- monoclinic Cu2O5As in Pc: r²SCAN ⟨V_Bader⟩(Cu) 9.2 Å³, ⟨V_Bader⟩(As) 7.7 Å³, ⟨V_Bader⟩(O) 13.7 Å³
- cubic AuSbF6 in Fm-3m: r²SCAN nearest-neighbour Sb–F distance 1.90 angstrom, nearest-neighbour Au–F distance 2.46 angstrom